Calculated properties

Q: What does r2SCAN, of the electrons alone, at long wavelengths give for Ca2Zr3O8 (space group C2/m)?
A: The birefringence is 0.212 and the refractive index is 1.931.

Q: What does HSE06, on the structure from r2SCAN+U, of the electrons alone, at long wavelengths give for ZrV3O9 (space group C2/c)?
A: The birefringence is 0.059 and the refractive index is 1.983.

Task: estimate the r2SCANh, of the electrons alone, at long wavelengths result for Na2TiTeO6 (space group R3).
Answer: birefringence 0.318 and refractive index 1.847

Q: What does HSE06, on the structure from r2SCAN+U, of the electrons alone, at long wavelengths give for Cr3MoO6 (space group R3)?
A: The birefringence is 0.042 and the refractive index is 2.412.

Q: What does r2SCAN, of the electrons alone, at long wavelengths give for SrSnGeO5 (space group C2/c)?
A: The birefringence is 0.053 and the refractive index is 1.862.

Task: estimate the r2SCAN, of the electrons alone, at long wavelengths result for Mg2(BO3)F (space group Pnma).
Answer: birefringence 0.057 and refractive index 1.592

Q: What does r2SCANh, of the electrons alone, at long wavelengths give for chalcopyrite-type CuPN2?
A: The birefringence is 0.023 and the refractive index is 2.362.

Task: estimate the r2SCAN, of the electrons alone, at long wavelengths result for Ga2TeS2 (space group I4_1md).
Answer: birefringence 0.084 and refractive index 2.417

Q: What does HSEsol, of the electrons alone, at long wavelengths give for ordered Mg0.75Zn0.25Te (space group P-43m)?
A: The birefringence is 0.000 and the refractive index is 2.361.

Q: What does PBE0, of the electrons alone, at long wavelengths give for MgHfO3 (space group R-3)?
A: The birefringence is 0.120 and the refractive index is 1.883.

Task: estimate the HSE06, of the electrons alone, at long wavelengths result for high-temperature tetragonal NbO(PO4).
Answer: birefringence 0.030 and refractive index 1.866

Q: What does HSE06, of the electrons alone, at long wavelengths give for CdTi2O5 (space group Cmcm)?
A: The birefringence is 0.013 and the refractive index is 1.866.

Q: What does r2SCANh, of the electrons alone, at long wavelengths give for Ba4Nb2WO12 (space group R-3m)?
A: The birefringence is 0.137 and the refractive index is 2.080.

Task: estimate the HSE06, of the electrons alone, at long wavelengths result for Pb3Zn3V2TeO14 (space group P321).
Answer: birefringence 0.014 and refractive index 1.957
Measurements on Pb3Zn3V2TeO14 (cheremnykhite) find a refractive index of 1.997 (at 589 nm, greatest principal value).

Q: What does r2SCAN, of the electrons alone, at long wavelengths give for Y2ZrO5 (space group Pnma)?
A: The birefringence is 0.059 and the refractive index is 2.162.

Q: What does r2SCAN0, of the electrons alone, at long wavelengths give for CaC2-type BaO2?
A: The birefringence is 0.079 and the refractive index is 1.768.
In the lab, it shows a refractive index of 1.775 (at 589 nm, middle principal value).

Q: What does r2SCANh, of the electrons alone, at long wavelengths give for BiGaO3 (space group R3c)?
A: The birefringence is 0.056 and the refractive index is 2.282.

Q: What does r2SCANh, of the electrons alone, at long wavelengths give for Zn2SnSiAs4 (space group I-4)?
A: The birefringence is 0.017 and the refractive index is 3.319.

Task: estimate the r2SCANh, of the electrons alone, at long wavelengths result for Cu2CdO4 (space group I4_1/a).
Answer: birefringence 0.655 and refractive index 2.802

Q: What does HSE06, of the electrons alone, at long wavelengths give for La4Ga2O9 cuspidine?
A: The birefringence is 0.018 and the refractive index is 1.874.

Task: estimate the HSE06, of the electrons alone, at long wavelengths result for ZnPt3O6 (space group Cmmm).
Answer: birefringence 0.418 and refractive index 2.804

Task: estimate the r2SCAN, of the electrons alone, at long wavelengths result for MgBeSn2P4 (space group I-4).
Answer: birefringence 0.007 and refractive index 3.031

Q: What does r2SCANh, of the electrons alone, at long wavelengths give for Ba(N3)Cl (space group P21/m)?
A: The birefringence is 0.321 and the refractive index is 1.738.

Q: What does r2SCANh, of the electrons alone, at long wavelengths give for Ti3SnO8 (space group Cmmm)?
A: The birefringence is 0.210 and the refractive index is 2.368.

Task: estimate the r2SCANh, of the electrons alone, at long wavelengths result for Ga2SiS (space group I-42d).
Answer: birefringence 0.107 and refractive index 3.090

Task: estimate the r2SCANh, of the electrons alone, at long wavelengths result for HoAgS2 (space group P43212).
Answer: birefringence 0.079 and refractive index 2.483

Task: estimate the HSE06, on the structure from r2SCAN+U, of the electrons alone, at long wavelengths result for Y2W2O7 (space group I4_1/a).
Answer: birefringence 0.024 and refractive index 2.447

Task: estimate the HSE06, on the structure from r2SCAN, of the electrons alone, at long wavelengths result for Mg3MnS4 (space group P-43m).
Answer: birefringence 0.000 and refractive index 1.994

Task: estimate the HSE06, on the structure from r2SCAN, of the electrons alone, at long wavelengths result for AlTa2O6 (space group P42/mnm).
Answer: birefringence 0.820 and refractive index 2.429

Task: estimate the HSE06, on the structure from r2SCAN, of the electrons alone, at long wavelengths result for Ca2VO3 (space group P-3m1).
Answer: birefringence 0.036 and refractive index 2.019

Q: What does r2SCAN, of the electrons alone, at long wavelengths give for ZnAl2GeN4 (space group I-42m)?
A: The birefringence is 0.003 and the refractive index is 2.207.

Q: What does HSE06, of the electrons alone, at long wavelengths give for spinel Mg2GeO4?
A: The birefringence is 0.000 and the refractive index is 1.758.
Experiment gives it a refractive index of 1.768 (spinel, at 589 nm).